Within PET-OMat-S (machine-learned potential), TaPt2Ni in I-4m2 is found to have an elastic constant C44 of 119.0 GPa, a Poisson's ratio (Hill average) of 0.336, a longitudinal speed of sound in a polycrystal of 4.557 km/s, a transverse speed of sound in a polycrystal of 2.267 km/s and an elastic Debye temperature of 308.3 K. 18R-ZnS in R3m was studied in DFT-r2SCAN, where its lattice constant a equals 3.809 Å, its lattice constant c equals 56.07 Å, its density equals 4.134 g/cm³ and its mean distance to the nearest neighbour equals 2.333 Å. Measurements on it find a = 3.82, c = 65.52 Å (21R). Measurements on ZnS (phase not stated) find a density of 4.11 g/cm³ (Irtran-2).